First-principles data

compound; space group; case; theory; result
tetragonal K2ZnO2; I4/mmm, no. 139; -; GGA-PBEsol; "wavenumber of the lowest-lying optical phonon at the Brillouin zone centre (negative if imaginary) 82.61 cm⁻¹; average high-frequency dielectric constant 2.938; directionally averaged long-wavelength refractive index 1.714; extraordinary minus ordinary refractive index 0.120"
monoclinic Ag3Tl2BiO6; C2/m, no. 12; -0.8% (100) biaxial strain; HSE; wavenumber of the lowest-lying optical phonon at the Brillouin zone centre (negative if imaginary) 21.58 cm⁻¹
tetragonal Y4Si2N; I4/mmm, no. 139; -; GGA-PBEsol; wavenumber of the lowest-lying optical phonon at the Brillouin zone centre (negative if imaginary) 97.26 cm⁻¹
orthorhombic Y2ScAlN4; Pmmm, no. 47; -; GGA-PBEsol; wavenumber of the lowest-lying optical phonon at the Brillouin zone centre (negative if imaginary) -293.6 cm⁻¹
B11 TiCu; -; -; DFT-LDA; wavenumber of the lowest-lying optical phonon at the Brillouin zone centre (negative if imaginary) 194.9 cm⁻¹
MoSi5Sn6; P3m1; -; MACE-MPA-0 (machine-learned potential); wavenumber of the lowest-lying optical phonon at the Brillouin zone centre (negative if imaginary) 22.29 cm⁻¹
orthorhombic HCdOF; Pnma, no. 62; -; HSE; wavenumber of the lowest-lying optical phonon at the Brillouin zone centre (negative if imaginary) 44.54 cm⁻¹
rhombohedral ordered Cd0.2Zn0.8S; R3m, no. 160; -; r²SCAN; wavenumber of the lowest-lying optical phonon at the Brillouin zone centre (negative if imaginary) 37.79 cm⁻¹